Simulation summary

tetragonal YRhCuSi2 [No. 119]
functional: GGA-PBEsol
lowest Γ-point phonon frequency excluding acoustic modes (imaginary reported as negative): 142.9 cm⁻¹
basal-plane resistivity due to electron-phonon scattering at 300 K: 30.60 uOhm cm
phonon resistivity ρ_ph parallel to c at T = 300 K: 15.55 uOhm cm
λ_e-ph: 0.438
300 K electron mean free path: 5.382 nm

rhombohedral Rb3LaCl6 [No. 148]
functional: WC
lowest Γ-point phonon frequency excluding acoustic modes (imaginary reported as negative): 48.52 cm⁻¹

tetragonal EuAs2O4I [No. 123]
functional: MACE-MPA-0 (machine-learned potential)
lowest Γ-point phonon frequency excluding acoustic modes (imaginary reported as negative): -237.9 cm⁻¹

Au2BrI [P-421m], +0.5% uniaxial strain along [110]
functional: r2SCAN+D3(BJ)
lowest Γ-point phonon frequency excluding acoustic modes (imaginary reported as negative): 19.42 cm⁻¹

rhombohedral ScNbP2 [No. 166]
functional: HSE
lowest Γ-point phonon frequency excluding acoustic modes (imaginary reported as negative): 165.6 cm⁻¹

Ti3MoWAl [I4/mmm]
functional: HSE
lowest Γ-point phonon frequency excluding acoustic modes (imaginary reported as negative): 38.14 cm⁻¹

scheelite-type YVO4
functional: GGA-PBEsol
lowest Γ-point phonon frequency excluding acoustic modes (imaginary reported as negative): 148.3 cm⁻¹
mean high-frequency relative permittivity: 5.071
mean long-wavelength refractive index: 2.252
signed birefringence (n_ε − n_ω): -0.100
lab value: YVO4 (I41/amd): size of the birefringence = 0.2268 (single crystal, at 589 nm, positive uniaxial); YVO4 (tetragonal, I41/amd): refractive index = 2.1 (single crystal, average index)

rhombohedral NaBiSe2 [No. 166], at the lattice parameters of NaErSe2
functional: PET-OMat-S (machine-learned potential)
lowest Γ-point phonon frequency excluding acoustic modes (imaginary reported as negative): 84.01 cm⁻¹

tetragonal PtAu2Zn3 [No. 123]
functional: PET-MAD-S 1.6 (machine-learned potential)
lowest Γ-point phonon frequency excluding acoustic modes (imaginary reported as negative): 44.47 cm⁻¹

tetragonal La2Zn2PSbO2 [No. 99]
functional: r²SCAN
lowest Γ-point phonon frequency excluding acoustic modes (imaginary reported as negative): 57.49 cm⁻¹

rhombohedral LiLaO2 [No. 166]
functional: HSE
lowest Γ-point phonon frequency excluding acoustic modes (imaginary reported as negative): 171.9 cm⁻¹

rhombohedral Sn5SSe3Te [No. 160], at the lattice parameters of Ge5SSe3Te
functional: PET-OMat-S (machine-learned potential)
lowest Γ-point phonon frequency excluding acoustic modes (imaginary reported as negative): 48.83 cm⁻¹